We ran r2SCAN+rVV10 on a (1 0 0)-oriented Ba2HgS3 surface [Pnma, no. 62] (outermost layer Ba, subsurface S (out of HgS), Ba, S, Hg (out of HgS) and S) and found that its outward relaxation of surface Ba atoms relative to the slab center is -0.28 angstrom.
We ran r2SCAN on a (1 0 1)-oriented Nb5Ge3 surface [I4/mcm, no. 140] (outermost layer Nb, subsurface Ge) and found that its outward relaxation of surface Nb atoms relative to the slab center is -0.39 angstrom.